Calculated properties

transition-state theory on RPBE//r2SCAN+rVV10 predicts that the reaction O-Ti(OiPr)3* + H2O → O-Ti(OH)(OiPr)2* + iPrOH (co-reactant's ligand exchange; following O-H* + Ti(OiPr)4 → O-Ti(OiPr)3* + iPrOH; the grafted Ti is bonded to one O and two OH of the surface) on hydroxylated α-Al₂O₃(0001) with 15.3 bridging OH per nm² (computational cell spanning 1.37 nm^2) (remark: r2SCAN+rVV10 missed its lab check on barriers) has a log10 reaction rate (s⁻¹ per free site, from the gas, 1 Torr, 100 °C) of -11.7, a log10 reaction rate (s⁻¹ per free site, from the gas, 1 Torr, 200 °C) of -8.9, a log10 reaction rate (s⁻¹ per free site, from the gas, 1 Torr, 300 °C) of -7.1, a log10 reaction rate (s⁻¹ per free site, from the gas, 1 Torr, 400 °C) of -5.8, a log10(k/s⁻¹) from the adsorbed state at 100 °C of -3.5 and a log10(k/s⁻¹) from the adsorbed state at 200 °C of -0.2.
transition-state theory on ωB97M-V//r2SCAN+rVV10 predicts that the reaction GaCH3(g) + H* → GaH(CH3)* (insertion in a surface bond) at a surface N atom on H-covered AlN(000-1) (H on three top atoms in four, 1.00 nm² cell) (remark: not checked against measurements) has a base-10 logarithm of the per-site rate (s⁻¹, per free site) of barrier crossing from the gas at 1 Torr and 1100 °C of 1.8, a base-10 logarithm of the per-site rate (s⁻¹, per free site) of barrier crossing from the gas at 1 Torr and 1350 °C of 2.0, a base-10 logarithm of the per-site rate (s⁻¹, per free site) of barrier crossing from the gas at 1 Torr and 1600 °C of 2.2, a log10(k/s⁻¹) from the adsorbed state at 1100 °C of 8.5, a log10(k/s⁻¹) from the adsorbed state at 1350 °C of 9.3 and a log10(k/s⁻¹) from the adsorbed state at 1600 °C of 9.8.
transition-state theory on RPBE//r2SCAN+rVV10 predicts that the etch step (*Ge)2(*GeH)Ge• + HCl(g) → (*Ge)2(*GeH)GeCl + H(g) (the dangling bond taking Cl from HCl) on H/Ge(100)-(2×1) with H-Ge-Ge-H dimers (lateral cell size: 1.28 nm²) (remark: r2SCAN+rVV10 missed its lab check on barriers; semilocal DFT tends to lower or remove radicals' barriers) has a log10 reaction rate (s⁻¹ per free site, from gas, 1 Torr, 25 °C) of -13.9, a log10 reaction rate (s⁻¹ per free site, from gas, 1 Torr, 250 °C) of -6.1 and a log10 reaction rate (s⁻¹ per free site, from gas, 1 Torr, 600 °C) of -1.7.
transition-state theory on rev-vdW-DF2//r2SCAN+rVV10 predicts that the etch step (*Si)SiF3 + Br(g) → *Si• + SiBrF3(g) (Br• breaking the last Si-Si back bond; once the site has reacted with 2 F2) on (2×1)-reconstructed Si(100) carrying one F on every dimer atom (in-plane supercell area: 1.18 nm2) (remark: r2SCAN+rVV10 missed its lab check on barriers; a barrierless path may exist; semilocal DFT tends to lower or remove radicals' barriers; without the halogen atom's spin-orbit coupling) has a log10 of the rate per empty site in s⁻¹ for gas-phase reactant at 1 Torr crossing the barrier at 25 °C of 3.5, a log10 of the rate per empty site in s⁻¹ for gas-phase reactant at 1 Torr crossing the barrier at 250 °C of 3.7 and a log10 of the rate per empty site in s⁻¹ for gas-phase reactant at 1 Torr crossing the barrier at 600 °C of 3.8.
transition-state theory on rev-vdW-DF2//r2SCAN+rVV10 predicts that the ligand transfer F* + SOCl2 → Cl* + SOFCl, which hands Cl to a top Hf atom (originally bonded to 6 F) on HfF₄ in the amorphous phase (in-plane supercell area: 1.39 nm2) (remark: r2SCAN+rVV10 missed its lab check on barriers; a lower path may exist; one site of one small amorphous model; the barrier may be largely the molecule's release from another site; the products lie above the transition state) has a log10 of the rate per empty site in s⁻¹ for gas-phase reactant at 1 Torr crossing the barrier at 150 °C of -0.9, a log10 of the rate per empty site in s⁻¹ for gas-phase reactant at 1 Torr crossing the barrier at 250 °C of -0.7, a log10 of the rate per empty site in s⁻¹ for gas-phase reactant at 1 Torr crossing the barrier at 350 °C of -0.5, a log10(k/s⁻¹) from the adsorbed state at 150 °C of 3.2, a log10(k/s⁻¹) from the adsorbed state at 250 °C of 5.0 and a log10(k/s⁻¹) from the adsorbed state at 350 °C of 6.2.
transition-state theory on r2SCAN+rVV10 gives the reaction O-H* + WF6 → O-WF5* + HF (first ligand exchange) on α-cristobalite SiO₂(101) with 2.4 OSiMe3 and 2.4 OH per nm² (computational cell spanning 1.63 nm^2) (remark: this method missed its lab check on barriers) a log10 reaction rate (s⁻¹ per free site, from the gas, 1 Torr, 100 °C) of -7.4, a log10 reaction rate (s⁻¹ per free site, from the gas, 1 Torr, 200 °C) of -5.8, a log10 reaction rate (s⁻¹ per free site, from the gas, 1 Torr, 300 °C) of -4.7, a log10 reaction rate (s⁻¹ per free site, from the gas, 1 Torr, 400 °C) of -3.9, a log10(k/s⁻¹) from the adsorbed state at 100 °C of -0.5 and a log10(k/s⁻¹) from the adsorbed state at 200 °C of 2.0.
transition-state theory on rev-vdW-DF2//r2SCAN+rVV10 predicts that the etch step (*N)SiF3 + H2O(g) → *NH + SiF3(OH)(g) (H2O breaking the last Si-N back bond; once the site has reacted with 2 HF) on β-Si₃N₄(0001) slab covered with 6.0 F/nm² and 6.0 NH/nm² (lateral cell size: 1.50 nm²) (remark: r2SCAN+rVV10 missed its lab check on barriers) has a log10 reaction rate (s⁻¹ per free site, from gas, 1 Torr, 25 °C) of -13.3, a log10 reaction rate (s⁻¹ per free site, from gas, 1 Torr, 250 °C) of -6.9, a log10 reaction rate (s⁻¹ per free site, from gas, 1 Torr, 600 °C) of -3.3, a log10(k/s⁻¹) for barrier crossing from the adsorbed state at 25 °C of -10.4, a log10(k/s⁻¹) for barrier crossing from the adsorbed state at 250 °C of -1.3 and a log10(k/s⁻¹) for barrier crossing from the adsorbed state at 600 °C of 3.5.
transition-state theory on HSE06-D3(BJ)//r2SCAN+rVV10 gives the ligand transfer F* + BCl3 → Cl* + BFCl2, which hands Cl to the added Zr atom (originally bonded to 6 F) on β-ZrF4(100) with one added ZrF4 unit (1.54 nm² cell) (remark: r2SCAN+rVV10 missed its lab check on barriers) a log10 of the rate per empty site in s⁻¹ for gas-phase reactant at 1 Torr crossing the barrier at 150 °C of 3.4, a log10 of the rate per empty site in s⁻¹ for gas-phase reactant at 1 Torr crossing the barrier at 250 °C of 3.0 and a log10 of the rate per empty site in s⁻¹ for gas-phase reactant at 1 Torr crossing the barrier at 350 °C of 2.7.
transition-state theory on r2SCAN+rVV10 predicts that the etch step *Mg + *OH + HF(g) → *Mg-F + H2O(g) (HF turning OH into H2O) on MgO(111) hydroxylated with 13.1 bridging OH nm⁻² (lateral cell size: 0.91 nm²) (remark: not checked against measurements; the saddle may be that of another motion) has a log10 reaction rate (s⁻¹ per free site, from gas, 1 Torr, 250 °C) of -0.7, a log10 reaction rate (s⁻¹ per free site, from gas, 1 Torr, 600 °C) of 1.0, a log10(k/s⁻¹) for barrier crossing from the adsorbed state at 25 °C of -8.7, a log10(k/s⁻¹) for barrier crossing from the adsorbed state at 250 °C of 0.8 and a log10(k/s⁻¹) for barrier crossing from the adsorbed state at 600 °C of 5.8.
transition-state theory on HSE06-D3(BJ)//r2SCAN+rVV10 with a ωB97M-V cluster correction predicts that the etch step H2O2(g) → H2O (near the surface, with no covalent bond to it) + O (on the site's own Ge and its neighbour Si), with the surface's Ge-Si (the named bond) parted (the first reaction of H2O2 near the Ge-Si dimer bond of (*Si)2(*SiH)GeH) on Si₀.₅Ge₀.₅(100) (2×1) reconstruction with one H on each atom of the dimers (near the site: one Si atom starts bonded to H at 1.49, Ge at 2.38, Ge at 2.39, Ge at 2.44 Å, 1.22 nm² cell) (remark: r2SCAN+rVV10 missed its lab check on barriers; another bond may react more easily; one random arrangement of the alloy) has a log10 of the rate per empty site in s⁻¹ for gas-phase reactant at 1 Torr crossing the barrier at 25 °C of -16.1, a log10 of the rate per empty site in s⁻¹ for gas-phase reactant at 1 Torr crossing the barrier at 250 °C of -8.1, a log10 of the rate per empty site in s⁻¹ for gas-phase reactant at 1 Torr crossing the barrier at 600 °C of -3.7, a log10(k/s⁻¹) from the adsorbed state at 25 °C of -9.7 and a log10(k/s⁻¹) from the adsorbed state at 250 °C of -0.4.
transition-state theory on ωB97M-V//r2SCAN+rVV10 predicts that the etch step H(g) → H (on its neighbour C), with the surface's C-C parted (the first reaction of H• near the C-C back bond of (*C)2(*CF)CF) on F-terminated diamond(100)-(2×1) with one F per dimer atom (in-plane supercell area: 1.01 nm2) (remark: r2SCAN+rVV10 missed its lab check on barriers; a higher saddle may lie on the way; another bond may react more easily; semilocal DFT tends to lower or remove radicals' barriers) has a log10 of the rate per empty site in s⁻¹ for gas-phase reactant at 1 Torr crossing the barrier at 25 °C of -26.4, a log10 of the rate per empty site in s⁻¹ for gas-phase reactant at 1 Torr crossing the barrier at 250 °C of -13.1 and a log10 of the rate per empty site in s⁻¹ for gas-phase reactant at 1 Torr crossing the barrier at 600 °C of -6.0.
transition-state theory on rev-vdW-DF2//r2SCAN+rVV10 predicts that the ligand transfer F* + SiCl2(CH3)2 → Cl* + SiFCl(CH3)2, which hands Cl to a top Al atom (originally bonded to 5 F) on α-AlF3(11-20) (1.39 nm² cell) (remark: r2SCAN+rVV10 missed its lab check on barriers; the products lie above the transition state) has a log10 of the rate per empty site in s⁻¹ for gas-phase reactant at 1 Torr crossing the barrier at 150 °C of 3.2, a log10 of the rate per empty site in s⁻¹ for gas-phase reactant at 1 Torr crossing the barrier at 250 °C of 2.4, a log10 of the rate per empty site in s⁻¹ for gas-phase reactant at 1 Torr crossing the barrier at 350 °C of 1.9, a log10(k/s⁻¹) from the adsorbed state at 150 °C of 5.6, a log10(k/s⁻¹) from the adsorbed state at 250 °C of 6.8 and a log10(k/s⁻¹) from the adsorbed state at 350 °C of 7.6.
transition-state theory on RPBE//r2SCAN+rVV10 predicts that the etch step *InCl2 + Cl2(g) → *InCl2-Cl + Cl (on 1 As and 1 In), where Cl is shared with In (Cl2 splitting its Cl-Cl bond; once the site has reacted with 2 Cl2) on (110)-oriented In₀.₅Ga₀.₅As with a clean surface (in-plane supercell area: 1.46 nm2) (remark: not checked against measurements; a barrierless path may exist; a lower path may exist; a surface atom is also pulled from its site; the alloy is an ordered stand-in; the saddle may be that of another motion) has a log10 of the rate per empty site in s⁻¹ for gas-phase reactant at 1 Torr crossing the barrier at 600 °C of 0.4.
transition-state theory on RPBE//r2SCAN+rVV10 gives the ligand transfer F* + Zn(CH3)2 → CH3* + ZnF(CH3), which hands CH3 to a top Al atom (originally bonded to 4 F and 2 O) on AlOF in the amorphous phase (in-plane supercell area: 1.39 nm2) (remark: r2SCAN+rVV10 missed its lab check on barriers; a higher saddle may lie on the way; a lower path may exist; one site of one small amorphous model; the barrier may be largely the molecule's release from another site; the starting site has a lower form) a log10 of the rate per empty site in s⁻¹ for gas-phase reactant at 1 Torr crossing the barrier at 150 °C of -21.0, a log10 of the rate per empty site in s⁻¹ for gas-phase reactant at 1 Torr crossing the barrier at 250 °C of -16.9 and a log10 of the rate per empty site in s⁻¹ for gas-phase reactant at 1 Torr crossing the barrier at 350 °C of -14.1.
transition-state theory on rev-vdW-DF2//r2SCAN+rVV10 predicts that the reaction Ge2H6(g) → Ge2H5* + H* (dissociative adsorption; Ge2H5 goes to the Ge atom and H to the Sn atom) at the two atoms of one dimer (bare Ge and bare Sn) on otherwise H-passivated Ge(001)-2×1 surface (2.56 nm² simulation cell) (remark: r2SCAN+rVV10 missed its lab check on barriers) has a base-10 logarithm of the per-site rate (s⁻¹, per free site) of barrier crossing from the gas at 1 Torr and 300 °C of -1.6, a base-10 logarithm of the per-site rate (s⁻¹, per free site) of barrier crossing from the gas at 1 Torr and 400 °C of -1.1, a base-10 logarithm of the per-site rate (s⁻¹, per free site) of barrier crossing from the gas at 1 Torr and 500 °C of -0.7, a log10(k/s⁻¹) from the adsorbed state at 300 °C of 5.7, a log10(k/s⁻¹) from the adsorbed state at 400 °C of 6.7 and a log10(k/s⁻¹) from the adsorbed state at 500 °C of 7.5.
transition-state theory on ωB97M-V//r2SCAN+rVV10 predicts that the reaction O-InCl2* + H2O → O-InCl(OH)* + HCl (co-reactant's ligand exchange; following O-H* + InCl3 → O-InCl2* + HCl; the grafted In is bonded to one O and two OH of the surface) on hydroxylated β-Ga₂O₃(010) with a terminal-OH coverage of 5.8 per nm² and a bridging-OH coverage of 5.8 per nm² (1.37 nm² simulation cell) (remark: r2SCAN+rVV10 missed its lab check on barriers; the barrier may be largely the molecule's release from another site; the products lie above the transition state) has a base-10 logarithm of the per-site rate (s⁻¹, per free site) of barrier crossing from the gas at 1 Torr and 100 °C of -2.9, a base-10 logarithm of the per-site rate (s⁻¹, per free site) of barrier crossing from the gas at 1 Torr and 200 °C of -1.9, a base-10 logarithm of the per-site rate (s⁻¹, per free site) of barrier crossing from the gas at 1 Torr and 300 °C of -1.3, a base-10 logarithm of the per-site rate (s⁻¹, per free site) of barrier crossing from the gas at 1 Torr and 400 °C of -0.9, a log10(k/s⁻¹) from the adsorbed state at 100 °C of -1.8 and a log10(k/s⁻¹) from the adsorbed state at 200 °C of 1.2.
transition-state theory on rev-vdW-DF2//r2SCAN+rVV10 predicts that the reaction O-H* + WF6 → O-WF5* + HF (first ligand exchange) on GaAs(110), with one OH on each top Ga and one H on each top As (1.35 nm² cell) (remark: r2SCAN+rVV10 missed its lab check on barriers) has a base-10 logarithm of the per-site rate (s⁻¹, per free site) of barrier crossing from the gas at 1 Torr and 100 °C of -0.5, a base-10 logarithm of the per-site rate (s⁻¹, per free site) of barrier crossing from the gas at 1 Torr and 200 °C of -0.4, a base-10 logarithm of the per-site rate (s⁻¹, per free site) of barrier crossing from the gas at 1 Torr and 300 °C of -0.3, a base-10 logarithm of the per-site rate (s⁻¹, per free site) of barrier crossing from the gas at 1 Torr and 400 °C of -0.3, a log10(k/s⁻¹) from the adsorbed state at 100 °C of 2.1 and a log10(k/s⁻¹) from the adsorbed state at 200 °C of 4.5.
transition-state theory on r2SCAN+rVV10 predicts that the reaction O-H* + SiH3Cl → O-SiH3* + HCl (first ligand exchange) on hydroxylated monoclinic-phase HfO₂(1̄11) at 2.3 terminal plus 2.3 bridging OH per nm² (computational cell spanning 1.31 nm^2) (remark: this method missed its lab check on barriers; a higher saddle may lie on the way; a lower path may exist; other bonds change too) has a log10 reaction rate (s⁻¹ per free site, from the gas, 1 Torr, 300 °C) of 1.1, a log10 reaction rate (s⁻¹ per free site, from the gas, 1 Torr, 400 °C) of 1.3, a log10(k/s⁻¹) from the adsorbed state at 100 °C of -5.6, a log10(k/s⁻¹) from the adsorbed state at 200 °C of -1.3, a log10(k/s⁻¹) from the adsorbed state at 300 °C of 1.5 and a log10(k/s⁻¹) from the adsorbed state at 400 °C of 3.5.
transition-state theory on rev-vdW-DF2//r2SCAN+rVV10 gives the reaction SiCl2(g) + H* → SiHCl2* (insertion in a surface bond) at a surface Si atom on H-terminated 2×1 surface of 3C-SiC(001) (1.52 nm² simulation cell) (remark: not checked against measurements) a base-10 logarithm of the per-site rate (s⁻¹, per free site) of barrier crossing from the gas at 1 Torr and 1100 °C of 0.3, a base-10 logarithm of the per-site rate (s⁻¹, per free site) of barrier crossing from the gas at 1 Torr and 1350 °C of 0.6, a base-10 logarithm of the per-site rate (s⁻¹, per free site) of barrier crossing from the gas at 1 Torr and 1600 °C of 0.8 and a log10(k/s⁻¹) from the adsorbed state at 1100 °C of 9.6.
transition-state theory on rev-vdW-DF2//r2SCAN+rVV10 predicts that the reaction O-H* + Si2Cl6 → O-Si(SiCl3)Cl2* + HCl (first ligand exchange; SiCl3 = trichlorosilyl) on amorphous InGaZnO4 with 6.9 OH per nm² (1.16 nm² cell) (remark: r2SCAN+rVV10 missed its lab check on barriers; a barrierless path may exist; a higher saddle may lie on the way; a lower path may exist; one patch of a glass that a learned potential made) has a base-10 logarithm of the per-site rate (s⁻¹, per free site) of barrier crossing from the gas at 1 Torr and 100 °C of 3.9, a base-10 logarithm of the per-site rate (s⁻¹, per free site) of barrier crossing from the gas at 1 Torr and 200 °C of 3.0, a base-10 logarithm of the per-site rate (s⁻¹, per free site) of barrier crossing from the gas at 1 Torr and 300 °C of 2.4 and a base-10 logarithm of the per-site rate (s⁻¹, per free site) of barrier crossing from the gas at 1 Torr and 400 °C of 2.0.
transition-state theory on r2SCAN+rVV10 gives the etch step NF3(g) → F (on 1 Zn) + F (on 2 Zn) + NF (on 1 O), with the surface's Zn-O formed, and Zn-O parted (NF3 breaking its N-F bond) on bare wurtzite ZnO(10-10) (1.34 nm² cell) (remark: not checked against measurements; a lower path may exist) a log10 reaction rate (s⁻¹ per free site, from gas, 1 Torr, 25 °C) of 2.6, a log10 reaction rate (s⁻¹ per free site, from gas, 1 Torr, 250 °C) of 2.3, a log10 reaction rate (s⁻¹ per free site, from gas, 1 Torr, 600 °C) of 2.4, a log10(k/s⁻¹) for barrier crossing from the adsorbed state at 25 °C of 7.1, a log10(k/s⁻¹) for barrier crossing from the adsorbed state at 250 °C of 9.4 and a log10(k/s⁻¹) for barrier crossing from the adsorbed state at 600 °C of 10.6.
transition-state theory on rev-vdW-DF2//r2SCAN+rVV10 predicts that the reaction GaCl(g) + H* → GaHCl* (insertion in a surface bond) at a surface N atom on InN(0001̄):H (0.75 ML H coverage, 1.30 nm² surface cell) (remark: not checked against measurements) has a base-10 logarithm of the per-site rate (s⁻¹, per free site) of barrier crossing from the gas at 1 Torr and 550 °C of 0.4, a base-10 logarithm of the per-site rate (s⁻¹, per free site) of barrier crossing from the gas at 1 Torr and 700 °C of 0.8, a log10(k/s⁻¹) from the adsorbed state at 400 °C of -0.1, a log10(k/s⁻¹) from the adsorbed state at 550 °C of 2.3 and a log10(k/s⁻¹) from the adsorbed state at 700 °C of 3.9.
transition-state theory on RPBE//r2SCAN+rVV10 predicts that the reaction N-Ti(NEtMe)3* + NH3 → N-Ti(NH2)(NEtMe)2* + HNEtMe (co-reactant's ligand exchange; following N-H* + Ti(NEtMe)4 → N-Ti(NEtMe)3* + HNEtMe; the grafted Ti is bonded to one N of the surface) on TiN(111), with a full layer of NH in the places of the next N (0.93 nm² cell) (remark: r2SCAN+rVV10 missed its lab check on barriers; a lower path may exist) has a base-10 logarithm of the per-site rate (s⁻¹, per free site) of barrier crossing from the gas at 1 Torr and 100 °C of -30.1, a base-10 logarithm of the per-site rate (s⁻¹, per free site) of barrier crossing from the gas at 1 Torr and 200 °C of -23.3, a base-10 logarithm of the per-site rate (s⁻¹, per free site) of barrier crossing from the gas at 1 Torr and 300 °C of -18.9 and a base-10 logarithm of the per-site rate (s⁻¹, per free site) of barrier crossing from the gas at 1 Torr and 400 °C of -15.8.
transition-state theory on r2SCAN+rVV10 predicts that the reaction NH3 → NH2* + H* (dissociative adsorption) on InP(110) surface without adsorbates (1.47 nm² simulation cell) (remark: this method missed its lab check on barriers) has a base-10 logarithm of the per-site rate (s⁻¹, per free site) of barrier crossing from the gas at 1 Torr and 300 °C of -4.2, a base-10 logarithm of the per-site rate (s⁻¹, per free site) of barrier crossing from the gas at 1 Torr and 400 °C of -3.3, a log10(k/s⁻¹) from the adsorbed state at 100 °C of -13.0, a log10(k/s⁻¹) from the adsorbed state at 200 °C of -7.7, a log10(k/s⁻¹) from the adsorbed state at 300 °C of -4.2 and a log10(k/s⁻¹) from the adsorbed state at 400 °C of -1.7.
transition-state theory on RPBE//r2SCAN+rVV10 gives the etch step CH2F2(g) → CH2F (on 1 O and 1 Zr) + F (on 2 Zr), with the surface's Zr-O parted (CH2F2 breaking its C-F bond) on adsorbate-free m-ZrO₂(001) (in-plane supercell area: 1.07 nm2) (remark: not checked against measurements; the surface is metastable, as it has a lower form) a log10 of the rate per empty site in s⁻¹ for gas-phase reactant at 1 Torr crossing the barrier at 25 °C of -20.4, a log10 of the rate per empty site in s⁻¹ for gas-phase reactant at 1 Torr crossing the barrier at 250 °C of -11.1 and a log10 of the rate per empty site in s⁻¹ for gas-phase reactant at 1 Torr crossing the barrier at 600 °C of -5.8.
transition-state theory on RPBE//r2SCAN+rVV10 gives the reaction O-In(NMe2)2* + H2O → O-In(NMe2)(OH)* + HNMe2 (co-reactant's ligand exchange; following O-H* + In(NMe2)3 → O-In(NMe2)2* + HNMe2; the grafted In is bonded to one O and one OH of the surface) on hydroxylated rutile SnO2(110), with 4.7 terminal OH and 4.7 bridging OH per nm² (1.29 nm² cell) (remark: r2SCAN+rVV10 missed its lab check on barriers; sensitive to the slab's thickness; the starting fragment isn't quite the equation's) a base-10 logarithm of the per-site rate (s⁻¹, per free site) of barrier crossing from the gas at 1 Torr and 400 °C of 2.2, a log10(k/s⁻¹) from the adsorbed state at 100 °C of 9.7, a log10(k/s⁻¹) from the adsorbed state at 200 °C of 10.4, a log10(k/s⁻¹) from the adsorbed state at 300 °C of 10.9 and a log10(k/s⁻¹) from the adsorbed state at 400 °C of 11.2.
transition-state theory on r2SCAN+rVV10 predicts that the reaction C3H8(g) → CH(CH3)2* + H* (dissociative adsorption; CH(CH3)2 goes to the Ga atom and H to the N atom) at two bonded surface atoms (bare Ga and bare N) on bare GaN(112̄0) (computational cell spanning 1.14 nm^2) (remark: this method missed its lab check on barriers; a lower path may exist) has a log10 reaction rate (s⁻¹ per free site, from the gas, 1 Torr, 700 °C) of -3.5, a log10 reaction rate (s⁻¹ per free site, from the gas, 1 Torr, 900 °C) of -2.4, a log10 reaction rate (s⁻¹ per free site, from the gas, 1 Torr, 1100 °C) of -1.6, a log10(k/s⁻¹) from the adsorbed state at 700 °C of 4.5, a log10(k/s⁻¹) from the adsorbed state at 900 °C of 5.8 and a log10(k/s⁻¹) from the adsorbed state at 1100 °C of 6.8.
transition-state theory on r2SCAN+rVV10 predicts that the reaction As(CH3)3(g) → As(CH3)2* + CH3* (dissociative adsorption; As(CH3)2 goes to the P atom and CH3 to the Ga atom) at two bonded surface atoms (bare Ga and bare P) on clean GaP(110) (1.25 nm² cell) (remark: this method missed its lab check on barriers; a higher saddle may lie on the way) has a log10 reaction rate (s⁻¹ per free site, from the gas, 1 Torr, 400 °C) of -8.3, a log10 reaction rate (s⁻¹ per free site, from the gas, 1 Torr, 550 °C) of -6.5, a log10 reaction rate (s⁻¹ per free site, from the gas, 1 Torr, 700 °C) of -5.1, a log10(k/s⁻¹) from the adsorbed state at 400 °C of -5.6, a log10(k/s⁻¹) from the adsorbed state at 550 °C of -2.2 and a log10(k/s⁻¹) from the adsorbed state at 700 °C of 0.2.
transition-state theory on RPBE//r2SCAN+rVV10 predicts that the reaction SiH4(g) → SiH3* + H* (dissociative adsorption) at the two atoms of one dimer (bare As and bare As) on clean InAs(001)-β2(2×4) (the dimer is a top one, 2.96 nm² cell) (remark: r2SCAN+rVV10 missed its lab check on barriers) has a base-10 logarithm of the per-site rate (s⁻¹, per free site) of barrier crossing from the gas at 1 Torr and 400 °C of -9.3, a base-10 logarithm of the per-site rate (s⁻¹, per free site) of barrier crossing from the gas at 1 Torr and 550 °C of -6.9 and a base-10 logarithm of the per-site rate (s⁻¹, per free site) of barrier crossing from the gas at 1 Torr and 700 °C of -5.2.
transition-state theory on rev-vdW-DF2//r2SCAN+rVV10 gives the etch step *NH + HF(g) → F (on 1 Zr) + *NH-H (HF splitting its H-F bond; once the site has reacted with 1 HF) on bare ZrN(100) (1.36 nm² cell) (remark: not checked against measurements; a barrierless path may exist) a log10 of the rate per empty site in s⁻¹ for gas-phase reactant at 1 Torr crossing the barrier at 600 °C of 4.4, a log10(k/s⁻¹) from the adsorbed state at 25 °C of -2.8, a log10(k/s⁻¹) from the adsorbed state at 250 °C of 4.2 and a log10(k/s⁻¹) from the adsorbed state at 600 °C of 8.0.
transition-state theory on rev-vdW-DF2//r2SCAN+rVV10 gives the reaction OH* + H2O2 → OOH* + H2O (surface group's replacement) on anatase TiO₂(001) with a terminal hydroxyl coverage of 4.7 OH/nm² (1.28 nm² simulation cell) (remark: not checked against measurements; a higher saddle may lie on the way; the products lie above the transition state) a base-10 logarithm of the per-site rate (s⁻¹, per free site) of barrier crossing from the gas at 1 Torr and 100 °C of 2.2, a base-10 logarithm of the per-site rate (s⁻¹, per free site) of barrier crossing from the gas at 1 Torr and 200 °C of 1.9, a base-10 logarithm of the per-site rate (s⁻¹, per free site) of barrier crossing from the gas at 1 Torr and 300 °C of 1.8, a base-10 logarithm of the per-site rate (s⁻¹, per free site) of barrier crossing from the gas at 1 Torr and 400 °C of 1.7, a log10(k/s⁻¹) from the adsorbed state at 100 °C of 4.4 and a log10(k/s⁻¹) from the adsorbed state at 200 °C of 6.2.